Computed values

| formula | space group | case | method | result | experiment |
|---|---|---|---|---|---|
| In3AlAs2Sb2 | P3m1 | -1% uniaxial strain along [0001] | GAM | lowest optical phonon at the zone centre (negative if imaginary) 31.35 cm⁻¹ | - |
| hexagonal diamond Si | P6₃/mmc, hexagonal | biaxial ε_∥ = -0.75%, (0001) plane | GGA-PBEsol | lowest optical phonon at the zone centre (negative if imaginary) 93.76 cm⁻¹; mean lattice thermal conductivity at 300 K 101.0 W/(m K); lattice thermal conductivity across the c axis at 300 K 104.7 W/(m K); lattice thermal conductivity along the c axis at 300 K 93.66 W/(m K); mean lattice thermal conductivity at 300 K with a single isotope of each element 106.0 W/(m K) | unstrained Si (Fd-3m): thermal conductivity = 150 W/(m K) (bulk); unstrained Si (cubic, Fd-3m): thermal conductivity = 149 W/(m K) (single crystal) |
| WSi₂C₃ | Imm2, orthorhombic | under uniaxial strain of +1.5% in the [001] direction | vdW-DF2 | lowest optical phonon at the zone centre (negative if imaginary) 176.4 cm⁻¹ | - |
| Ca₂Al₂Se₅ | P3̄m1, trigonal | biaxial ε_∥ = +1.5%, (0001) plane | HSE06+D3 | lowest optical phonon at the zone centre (negative if imaginary) 36.64 cm⁻¹ | - |
| Ge₆S₂Se₃Te | P2/m, monoclinic | - | MACE-MPA-0 (machine-learned potential) | lowest optical phonon at the zone centre (negative if imaginary) -89.52 cm⁻¹ | - |
| ScInBiO2 | I4mm | +2.4% biaxial strain in the (001) plane, other dimensions held | MACE-MPA-0 (machine-learned potential) | lowest optical phonon at the zone centre (negative if imaginary) -25.89 cm⁻¹ | - |
| Nb₂TaVC₄ | R3̄m, rhombohedral | - | MACE-MPA-0 (machine-learned potential) | lowest optical phonon at the zone centre (negative if imaginary) 103.0 cm⁻¹ | - |
| Au₃Sn | Pmmn, orthorhombic | - | PET-OMAD-S (machine-learned potential) | lowest optical phonon at the zone centre (negative if imaginary) 43.11 cm⁻¹ | - |
| LiCd₂GaS₄ | I4̄2m, tetragonal | biaxial ε_∥ = +1.5%, (001) plane | GGA-PBEsol | lowest optical phonon at the zone centre (negative if imaginary) 65.35 cm⁻¹ | - |
| cubic YOF | F-43m | - | r²SCAN | lowest optical phonon at the zone centre (negative if imaginary) 269.5 cm⁻¹; mean lattice thermal conductivity at 300 K 14.20 W/(m K); mean lattice thermal conductivity at 300 K with a single isotope of each element 14.21 W/(m K) | - |
| Ta2WMoN4 | P3m1 | - | PET-OMAD-S (machine-learned potential) | lowest optical phonon at the zone centre (negative if imaginary) 90.39 cm⁻¹ | - |
| Cd₃Mg₃S₂Se₄ | P3m1, trigonal | - | r2SCAN+D3(BJ)-ATM | lowest optical phonon at the zone centre (negative if imaginary) 24.13 cm⁻¹; mean electronic relative permittivity 4.960; long-wavelength refractive index (mean over directions) 2.227 | - |